Calculated properties

r2SCAN run on V₃O (201) (space group #12) finished: surface energy = 2.17 J/m2
r2SCAN run on LuHfTaN4 (space group P21), (010) surface finished: surface energy = 1.70 J/m2
r2SCAN run on AuMg₂Y (001) (space group #63) finished: surface energy = 1.05 J/m2
r2SCAN run on SrBaGe₃ (101) (space group #63) finished: surface energy = 0.51 J/m2
r2SCAN+U+rVV10 run on Cu₂V₂O₇ (copper divanadate) (space group #5), (001) surface plane finished: surface energy = 0.23 J/m2
r2SCAN+rVV10 run on Nb₃CsGe₅ (0001) (space group #191) finished: surface energy = 0.84 J/m2
r2SCAN run on HfGaLaCaO₆ (112) (space group #7) finished: surface energy = 1.35 J/m2
r2SCAN+rVV10 run on Na2BiScTe4 (space group P2/m), (111) surface finished: surface energy = 0.36 J/m2
r2SCAN run on Na₂Ge₂O₅ (sodium digermanate) (space group #14), (001) surface plane finished: surface energy = 0.38 J/m2
r2SCAN run on Th4RhSn4 (space group P-43m), (310) surface finished: surface energy = 0.96 J/m2
r2SCAN run on NiRuSi2 (space group P21), (10-2) surface, no spin finished: surface energy = 1.96 J/m2
r2SCAN run on Hg₈Mg₉Br₁₈ (0001) (space group #164) finished: surface energy = 0.03 J/m2
r2SCAN run on Pb₂₆RbSe₂₆F (110) (space group #107) finished: surface energy = 0.20 J/m2
r2SCAN+rVV10 run on Y₂BaS₄ (100) (space group #62) finished: surface energy = 0.79 J/m2
r2SCAN+rVV10 run on TaS₃ (tantalum trisulphide) (space group #11), (102) surface plane finished: surface energy = 0.34 J/m2
r2SCAN+rVV10 run on Sn₃Mg₃Sb₂I₁₂ (0001) (space group #156) finished: surface energy = 0.12 J/m2
r2SCAN+rVV10 run on CaP2O6N2H6 (space group P21/c), (010) surface finished: surface energy = 0.81 J/m2
r2SCAN run on GdSrO₂F (120) (space group #62) finished: surface energy = 1.01 J/m2
r2SCAN run on ZnNi₂Ge₃ (011̄2) (space group #160), no spin finished: surface energy = 1.01 J/m2
r2SCAN run on body-centered cubic gold (110) finished: surface energy = 0.93 J/m2 [experiment: Au (fcc, Fm-3m): mean surface energy 1.4 J/m² (solid surface tension)]
r2SCAN run on MnPt (platinum manganese) (space group #62), (210) surface plane finished: surface energy = 1.60 J/m2
r2SCAN+U+rVV10 run on Gd₂CuO₄ (gadolinium copper oxide) (space group #139), (102) surface plane finished: surface energy = 1.40 J/m2
r2SCAN+rVV10 run on PdNd₂BaO₅ (201) (space group #127) finished: surface energy = 1.65 J/m2
LDA run on MoWB₂ (110) (space group #109) finished: surface energy = 3.09 J/m2